VTiTaO6 in P4_2nm by LDA+U -> maximum site-projected spin moment 1.811 μ_B
V5Pd7 in C2/m, (100)-oriented surface, 12.2 Å slab by r2SCAN -> average nearest-neighbor distance 2.595 angstrom, film thickness (nucleus to nucleus) 10.90 angstrom, shortest interatomic distance d_min 2.490 angstrom
B2NAs in C2 by HSE06@PBE -> calculated band gap 2.39 eV
La2Au4GaSi3 in P-4m2, La_Au^× (site 1 of 3), 30-atom host supercell by r²SCAN+rVV10+SOC -> D(E) averaged from about 0.4 eV below to about 0.4 eV above EF 0.346 states/eV per atom